r²SCAN run on Ca2 La1 O6 Ta1 (P2₁), (001)-oriented surface finished: E_surf = 1.20 J/m^2
r²SCAN run on Ge1 O4 Pt1 (P2/m), temperature: 300 finished: lattice thermal conductivity κL in the c direction at 300 K from the phonon BTE with the r2SCAN functional = 25.87 W/m·K